Calculated properties

Compound	Symmetry	Functional	Remark	Result	measured
lithium copper oxide (LiCuO)	I4/mmm, no. 139	rev-vdW-DF2	-	magnetic moment 0.00 μB per atom	-
KZrSe2	P63/mmc	r2SCAN+rVV10	the magnetic order is undecided	magnetic moment 0.12 μB per atom	-
tungsten manganese carbide (W3Mn3C)	P4/mmm, no. 123	DFT-r2SCAN	-	transport spin polarisation P_t -17 %; min. plasma freq. over all directions 2.73 eV; max. eigenvalue of the ω_p tensor 4.17 eV; ρλ 14.2 10⁻¹⁶ Ω m²; ρλ along the best axis 11.6 10⁻¹⁶ Ω m²; resistivity–mean free path product along the least favorable axis 25.2 10⁻¹⁶ Ω m²	-
potassium zinc titanium selenide (K2ZnTiSe4)	C2, no. 5	r2SCAN+rVV10	-	calculated smallest direct band-gap energy E_g,dir 2.16 eV	-
Ca3AsN	Pnma, no. 62	DFT-HSE06	-	calculated smallest direct band-gap energy E_g,dir 1.70 eV; density 3.24 g/cm³; E_hull (compound itself excluded from the hull) -135 meV atom⁻¹	-
Li3MnO3F	Pmmm, no. 47	r2SCAN+U	-	volume 8.0 Å³ per atom	-
ordered AuGa0.5Al1.5	Pn-3m, no. 224	DFT-r2SCAN	-	ratio of the second-largest to the largest principal plasma energy 1	-
lanthanum aluminum oxide (LaAlO3)	Imma, no. 74	DFT-r2SCAN	-	calculated smallest direct band-gap energy E_g,dir 4.30 eV	LaAlO3 (perovskite, R-3c): band gap = 5.6 eV
intermetallic ZrNi2Zn	P6_3/mmc, no. 194	DFT-PBEsol	-	formation enthalpy -0.45 eV atom⁻¹	-
cesium silver gallium fluoride (Cs2AgGaF6)	C2/m, no. 12	r2SCAN+rVV10	-	formation enthalpy -2.73 eV atom⁻¹	-
ScMo2B6	R-3m	DFT-r2SCAN	-	formation enthalpy -0.64 eV atom⁻¹	-
Ga3IrSeS2	Cm	DFT-r2SCAN	-	high-frequency dielectric constant 10.39	-